{"formula": "TbDyS2Cl2", "sg": "Pmm2", "xc": "HSE06 hybrid DFT", "remark": "4f levels left out", "computed least direct gap [eV]": 3.77}
{"formula": "CrMnIr6", "sg": "P4/mmm", "xc": "r2SCAN meta-GGA", "nearest neighbours (Ir–Ir) [Å]": 2.67, "nearest neighbours (Cr–Ir) [Å]": 2.68, "nearest neighbours (Mn–Ir) [Å]": 2.69}
{"formula": "lanthanum iron platinum germanide (La2FePt3Ge4)", "sg": "P-4m2, No. 115", "xc": "r2SCAN meta-GGA", "sizes of spin moments (with spin-orbit coupling, Fe) [μB]": 2.88}
{"formula": "TaNiPt intermetallic", "sg": "Ama2, No. 40", "xc": "r2SCAN meta-GGA", "mean Bader charge (Ta) [e]": 1.58, "mean Bader charge (Ni) [e]": -0.37, "mean Bader charge (Pt) [e]": -1.21}
{"formula": "Ag2Zn intermetallic", "sg": "C2/c, No. 15", "xc": "r2SCAN meta-GGA", "states at the Fermi level per eV per atom of its element (Ag 4d)": 0.034, "states at the Fermi level per eV per atom of its element (Zn 3d)": 0.004}
{"formula": "terbium cobalt germanide (TbCoGe)", "sg": "Pnma, No. 62", "xc": "r2SCAN meta-GGA", "field gradient Vzz (Co) [×10²¹ V/m²]": 4.69, "field gradient's asymmetry (Co)": 0.64, "quadrupole coupling size (Co) [MHz]": 47.6, "highest NQR line (Co) [MHz]": 9.77, "field gradient Vzz (Ge) [×10²¹ V/m²]": -2.93, "field gradient's asymmetry (Ge)": 0.85}
{"formula": "aluminogermanate sodalite Al3Ge3ILi4O12", "xc": "r2SCAN meta-GGA", "shear modulus [GPa]": 30.3, "Young's modulus [GPa]": 77.2, "Poisson ratio": 0.28, "density [g/cm³]": 3.23, "hydrostatic bulk modulus [GPa]": 57.2, "universal anisotropy index": 0.63}
{"formula": "Nb2Se3", "sg": "C2/m", "xc": "r2SCAN meta-GGA", "elastic constant (C11) [GPa]": 85.3, "elastic constant (C12) [GPa]": 50.0, "elastic constant (C13) [GPa]": 37.5, "elastic constant (C22) [GPa]": 163, "elastic constant (C23) [GPa]": 63.2, "elastic constant (C33) [GPa]": 127}
{"formula": "HoCo2Si2", "sg": "I4/mmm", "xc": "r2SCAN meta-GGA", "plasma frequency [eV]": 4.05, "rms Fermi velocity [×10⁵ m/s]": 4.64, "resistivity times mean free path [×10⁻¹⁶ Ω m²]": 15.0, "lowest plasma frequency [eV]": 3.46, "highest plasma frequency [eV]": 5.03, "resistivity times mean free path along best axis [×10⁻¹⁶ Ω m²]": 10.9}
{"formula": "CaScIn2 intermetallic", "sg": "P4/mmm, No. 123", "xc": "r2SCAN meta-GGA", "mean interband ε2 from 800 to 2500 nm": 22}
{"formula": "Zr12AgAl3 intermetallic", "sg": "P4/mmm, No. 123", "xc": "r2SCAN meta-GGA", "remark": "metallic, and in good metals electrons carry most of the heat", "bulk over shear modulus": 2.09, "longitudinal sound speed [km/s]": 5.13, "transverse sound speed [km/s]": 2.77, "mean sound speed [km/s]": 3.09, "Debye temperature [K]": 333, "minimum lattice thermal conductivity [W/(m K)]": 0.78}
{"formula": "YRhBi2 intermetallic", "sg": "P4/nmm, No. 129", "xc": "r2SCAN+rVV10", "states at the Fermi level [per eV per atom]": 0.50}